First-principles data

formula & symmetry & system & functional & remark & result \\
\hline
Mg4ZnCdO6 & Pm & - & DFT-PBEsol & - & mean electron mass 0.26 electron masses \\
anti-rutile dititanium nitride & - & hafnium on the titanium site (HfTi), x_Hf = 12.5% & DFT-HSE06 & - & density of states within about 0.4 eV of the Fermi level 0.335 states/eV per atom \\
HfZn8 & I4/mmm & - & DFT-r2SCAN & - & calculated band gap 0.00 eV \\
Ge$_{3}$Si$_{5}$ & No. 115 & neutral silicon on the germanium site (SiGe) (site 1 of 2), 32-atom host supercell & DFT-HSE06 & - & calculated widest gap near the Fermi level 1.089 eV; calculated gap between filled and empty levels 1.089 eV \\
YCu$_{4}$Zn$_{2}$ & No. 139 & - & N12 & doubtful: it includes the strain energy of another functional's geometry & energy of formation -0.21 eV per atom \\
PbCdSnTe$_{3}$ & No. 1 & neutral cadmium-site vacancy (VCd) (site 1 of 2), 36-atom supercell, referenced to the pure elements & DFT (LDA) & doubtful: it includes the strain energy of another functional's geometry & defect formation energy 0.93 eV \\
Sc$_{2}$RuSn & No. 123 & (110) surface, d$_{slab}$ = 9.1 Å & vdW-DF-cx & - & work function 4.07 eV \\
Ga$_{8}$S$_{8}$TeSe$_{3}$ & No. 25 & - & PBEsol+D3(BJ) & doubtful: it includes the strain energy of another functional's geometry & energy of mixing from Ga2S2Te and Ga2S2Se in the I41md structure 1.937 meV/atom \\
Fe$_{6}$Co$_{5}$Pd & No. 164 & manganese on the cobalt site (MnCo) (site 3 of 3), site fraction 1/15 & DFT-r2SCAN & - & density of states within about 0.4 eV of the Fermi level 0.562 states/eV per atom; spin polarisation near the Fermi level -51.13 %; net spin moment of the cell 83.81 μB; largest spin moment on one atom 3.163 μB \\
Sc$_{4}$RuZn & No. 123 & - & HSE12s & - & calculated band gap 0.00 eV \\
PtNi8 & I4/mmm & (100) surface, 11.2 Å film & DFT-HSE06 & doubtful: it includes the strain energy of another functional's geometry & surface energy 1.46 J/m² \\
PdAu$_{14}$In & No. 38 & neutral palladium on the gold site (PdAu) (site 3 of 7), 32-atom host supercell & DFT-PBEsol & - & density of states within about 0.4 eV of the Fermi level 0.300 states/eV per atom \\